[MACE-MPA-0 (machine-learned potential)] intermetallic Ta3Mn2Pd [P4/mmm, no. 123]: Hill-averaged shear modulus GH = 72.91 GPa, VRH-averaged elastic modulus E = 195.7 GPa, elastic stiffness c11 = 334.1 GPa, elastic stiffness c12 = 133.8 GPa, elastic stiffness c13 = 153.7 GPa, elastic stiffness c33 = 308.5 GPa
[PBEsol] intermetallic FeAu2In [Pmmm, no. 47], +3% strain along [100], no Poisson relaxation: average nearest-neighbor distance = 2.881 Å, minimum first-shell distance around Au = 2.881 Å, longest Au bond length in the first coordination shell = 2.904 Å
[PBEsol] beryllium arsenide (BeAs2) [C2/c, no. 15], P = 8 GPa (remark: doubtful: the gap is so narrow that the bands may be inverted): direction-averaged hole mass mh (harmonic mean) = 0.150 mₑ
[SevenNet-l3i5 (machine-learned potential)] Li2BaCrO4 [I-42m], on the lattice of Li2SrCrO4: bulk modulus = 109 GPa
[CHGNet 0.3.0 (machine-learned potential)] N3OTaY2 [Immm, no. 71]: cell volume per atom = 13.6 Å³ per atom
[PBEsol] magnesium cadmium zinc sulfide (Mg4CdZnS6) [P2/m, no. 10]: static k value = 24.7
[rVV10] C22H15Br2O6P [P1, no. 1]: cell volume per atom = 11.4 Å³ per atom
[SevenNet-l3i5 (machine-learned potential)] intermetallic Co5Cu7 [Cmmm, no. 65]: enthalpy of formation = 0.10 eV per atom
[PET-OMAD-S+D3(BJ) (machine-learned potential)] In2Ga3As2Sb3 [R3m], -0.8% biaxial strain in the (0001) plane: ΔE vs. the undeformed cell = 1.166 meV atom⁻¹, average in-plane stress (tensile positive) = -0.858 GPa
[MACE-MPA-0 (machine-learned potential)] indium gallium arsenide (In6GaAs7) [R3, no. 146], cell parameters taken from In6GaP7: Hill-averaged shear modulus GH = 19.97 GPa, VRH-averaged elastic modulus E = 55.49 GPa, elastic stiffness c11 = 120.9 GPa, elastic stiffness c12 = 69.21 GPa, elastic stiffness c13 = 60.97 GPa, elastic stiffness c33 = 129.9 GPa
[r2SCAN] Au2CuAs [P4/mmm]: electronic density of states near the Fermi level (within about 0.2 eV) = 0.312 states/eV per atom
[HISS] Ta5W4Co [P4/mmm]: calculated bandgap = 0.00 eV
[HISS] LaGa2 [P6/mmm], -2% uniaxial strain along [1-100]: electronic density of states near the Fermi level (within about 0.2 eV) = 0.382 states/eV per atom, average electron speed at the Fermi level = 6.449 10⁵ m/s, ΔE vs. the undeformed cell = 5.157 meV atom⁻¹, uniaxial normal stress (compression negative) = -3.560 GPa
[r2SCAN] AsB4In2PSb4 [Cm, no. 8]: crystallographic density Dx = 5.725 g/cc, average nearest-neighbor distance = 2.236 Å, lattice parameter a = 24.86 Å, b-axis lattice constant = 3.405 Å, c-axis length = 5.951 Å, ∠(a, c) of the conventional cell = 94.69 deg
[r2SCAN] intermetallic Ti3Ga7 [C2/m, no. 12] (remark: doubtful: it includes the strain energy of another functional's geometry): enthalpy of formation = -0.44 eV per atom
[PBEsol] intermetallic CeAu2Sn2 [I4/mmm, no. 139]: spin polarization near the Fermi level = 82.57 %
[PBEsol] BCu2GaSe4 [Ama2, no. 40], cell parameters taken from Cu2InBSe4: electronic density of states near the Fermi level (within about 0.4 eV) = 0.141 states/eV per atom
[r2SCAN] ordered Mg0.2Zn0.8S0.6Se0.4 [I-4m2, no. 119], cell parameters taken from CdZn4S3Se2: direction-averaged hole mass mh (harmonic mean) = 0.415 mₑ
[PBEsol] In5SnSb2AsTe [P1], +1% biaxial strain in the (001) plane: ΔE vs. the undeformed cell = 1.268 meV atom⁻¹, average in-plane stress (tensile positive) = 0.613 GPa
[PBEsol+D3] C9H6FNO3Se [P-1]: cell volume per atom = 10.3 Å³ per atom
[r2SCAN] intermetallic NiAu2AgIn2 [R3m, no. 160]: electronic density of states near the Fermi level (within about 0.2 eV) = 0.501 states/eV per atom
[HSE06] MgCdS2 [Pmn21]: crystallographic density Dx = 3.467 g/cc, average nearest-neighbor distance = 2.471 Å
[PBEsol] BiS3Sb [Cc, no. 9]: crystallographic density Dx = 5.894 g/cc, average nearest-neighbor distance = 2.558 Å, lattice parameter a = 9.988 Å, b-axis lattice constant = 7.295 Å, c-axis length = 6.977 Å, ∠(a, c) of the conventional cell = 108.8 deg
[r2SCAN] ordered In0.25Ga0.5Al0.25As [P-42m, no. 111]: enthalpy of formation = -0.47 eV per atom